monoclinic SrYAgSe₃ (C2/m, #12), neutral antisite Se on the Ag sublattice, periodic cell with 36 atoms; DD-RSH-CAM (remark: doubtful: a hybrid seldom loses a moment, so this one has probably kept a false state from its start); net spin magnetic moment per cell 0.000 Bohr magnetons; largest single-site spin moment (m_max) 0.000 Bohr magnetons